First-principles data

According to PBE, Ba2TiNbO6 (space group Fm-3m) (remark: doubtful: it includes the strain energy of another functional's geometry) has an enthalpy of formation of -2.98 eV atom⁻¹.

At the PBE level, Cs2PdHgI6 (cesium palladium mercury iodide) (space group I4/mmm) shows an electron effective mass m* of 0.48 m_0.

At the PBE level, α-Pt2Si(100) (d_slab = 9.8 Å) shows an electronic density of states near the Fermi level (within about 0.2 eV) of 0.443 states/eV per atom.

According to PBE, an As-for-O substitution (As(O)) (site 5 of 6) in TaNbO5 (tantalum niobium oxide) (space group P2/m) (doped with 5% arsenic) has a maximum atom-resolved spin moment of 0.307 μ_B.